With rev-vdW-DF2//r2SCAN+rVV10, we obtain for the reaction O(surface) + Cl2(g) → 2 Cl(surface) + 1/2 O2(g) on initially bare wurtzite ZnO(10-10), after replacing 6.0 O per nm² by 2 Cl each (1.34 nm² cell) (remark: not checked against measurements) a cumulative average reaction energy up to this coverage, starting from zero of -1.41 eV.

Calculations on the reaction H(surface) + 1/2 F2(g) → F(surface) + 1/2 H2(g) on Si0.5Ge0.5(100)-(2×1) surface with one H on each dimer atom, after F has replaced 3.3 H per nm² (1.23 nm² cell) with r2SCAN+rVV10 (remark: this method missed its lab check on metals; one random arrangement of the alloy) yield a cumulative average reaction energy up to this coverage, starting from zero of -3.84 eV.

With HSE06//r2SCAN+rVV10, we obtain for the reaction HF(g) → HF(surface, split or whole) on (010) surface of β-Ga2O3, hydroxylated with 5.8 terminal and 5.8 bridging OH groups per nm², following adsorption of 0.7 HF per nm² (1.37 nm² cell) (remark: not checked against measurements) a cumulative average reaction energy up to this coverage, starting from zero of -1.13 eV.

With RPBE//r2SCAN+rVV10, we obtain for the reaction 1/2 F2(g) → F(surface) on initially bare Cu(111), after adsorbing 27.3 F per nm² (0.66 nm² cell) (remark: r2SCAN+rVV10 missed its lab check; a rebuilt layer, which a real surface needn't reach) a cumulative average reaction energy up to this coverage, starting from zero of -2.19 eV and a coverage-averaged reaction energy, 18.2 nm⁻² → this coverage of -2.10 eV.

With r2SCAN+rVV10, we obtain for the reaction HCl(g) → Cl(surface) + 1/2 H2(g) on initially clean Pt(111) after adsorption of 11.2 Cl atoms per nm² (0.80 nm² cell) (remark: this method missed its lab check; a rebuilt layer, which a real surface needn't reach; r2SCAN+rVV10's magnetism here may be an artefact) a cumulative average reaction energy up to this coverage, starting from zero of -0.35 eV.

Calculations on the reaction H2S(g) → S(surface) + H2(g) on bare NiAl(110) following sulfur adsorption, 17.3 × 10¹⁴ cm⁻² S added (0.92 nm² cell) with rev-vdW-DF2//r2SCAN+rVV10 (remark: r2SCAN+rVV10 missed its lab check; a rebuilt layer, which a real surface needn't reach; r2SCAN+rVV10's magnetism here may be an artefact) yield a cumulative average reaction energy up to this coverage, starting from zero of -1.11 eV.

Calculations on the reaction NH2(surface) + 1/2 F2(g) → F(surface) + 1/2 N2(g) + H2(g) on NH2/NH3-terminated AlN(0001) (3:1, one ligand on every top Al) after NH2-to-F exchange at 1.0 sites/nm² (1.00 nm² cell) with rev-vdW-DF2//r2SCAN+rVV10 (remark: not checked against measurements; the polar slab has an unscreened field) yield a cumulative average reaction energy up to this coverage, starting from zero of -3.53 eV.

Calculations on the reaction HF(g) → HF(surface, split or whole) on surface formed by adsorbing 6.6 HF per nm² on hydroxylated MgO(111) with 13.1 bridging OH groups per nm² (0.92 nm² cell) with rev-vdW-DF2//r2SCAN+rVV10 (remark: not checked against measurements; a rebuilt layer, which a real surface needn't reach) yield a cumulative average reaction energy up to this coverage, starting from zero of -1.43 eV and a coverage-averaged reaction energy, 4.4 nm⁻² → this coverage of -1.33 eV.

With RPBE//r2SCAN+rVV10, we obtain for the reaction F(g) → F(surface) on initially bare Ir(111), after adsorbing 23.6 F per nm² (0.76 nm² cell) (remark: r2SCAN+rVV10 missed its lab check; a rebuilt layer, which a real surface needn't reach) a cumulative average reaction energy up to this coverage, starting from zero of -2.81 eV.

With RPBE//r2SCAN+rVV10, we obtain for the reaction O(g) → O(surface) on initially clean Al(111) after adsorption of 29.0 O atoms per nm² (0.83 nm² cell) (remark: r2SCAN+rVV10 missed its lab check; a rebuilt layer, which a real surface needn't reach) a cumulative average reaction energy up to this coverage, starting from zero of -7.19 eV.

With rev-vdW-DF2//r2SCAN+rVV10, we obtain for the reaction 1/2 Br2(g) → Br(surface) on bare TiN(100) following bromine adsorption, 2.8 × 10¹⁴ cm⁻² Br added (0.71 nm² cell) (remark: not checked against measurements) a cumulative average reaction energy up to this coverage, starting from zero of -2.08 eV and a coverage-averaged reaction energy, 1.4 nm⁻² → this coverage of -1.97 eV.

Calculations on the reaction O(g) → O(surface) on initially clean Rh(100) after adsorption of 7.0 O atoms per nm² (1.15 nm² cell) with rev-vdW-DF2//r2SCAN+rVV10 (remark: r2SCAN+rVV10 missed its lab check) yield a cumulative average reaction energy up to this coverage, starting from zero of -5.14 eV.

With HSE06//r2SCAN+rVV10, we obtain for the reaction O(surface) + F2(g) → 2 F(surface) + 1/2 O2(g) on bare HfO2(001) (monoclinic, rearranged, 5.7 O replaced per nm², 2 F added per O removed) (1.05 nm² cell) (remark: not checked against measurements) a cumulative average reaction energy up to this coverage, starting from zero of -5.38 eV.

With RPA@PBEsol//r2SCAN+rVV10, we obtain for the reaction OH(surface) + HCl(g) → Cl(surface) + H2O(g) on 4H-SiC(0001), with one OH on each top Si atom, after replacing 3.1 OH per nm² by Cl (0.98 nm² cell) (remark: r2SCAN+rVV10 missed its lab check on metals; on the hexagonally stacked one of this polytype's two terraces; the starting surface has a lower form) a cumulative average reaction energy up to this coverage, starting from zero of 0.39 eV.

With RPBE//r2SCAN+rVV10, we obtain for the reaction Cl(g) → Cl(surface) on initially clean W(110) after adsorption of 4.7 Cl atoms per nm² (0.85 nm² cell) (remark: r2SCAN+rVV10 missed its lab check) a cumulative average reaction energy up to this coverage, starting from zero of -3.61 eV.

Calculations on the reaction H2O(g) → O(surface) + H2(g) on O/Ge(100), coverage 3.1 O nm⁻², adsorbed on the clean p(2×2) buckled-dimer reconstruction (1.28 nm² cell) with rev-vdW-DF2//r2SCAN+rVV10 (remark: r2SCAN+rVV10 missed its lab check on metals; a rebuilt layer, which a real surface needn't reach) yield a cumulative average reaction energy up to this coverage, starting from zero of -0.20 eV.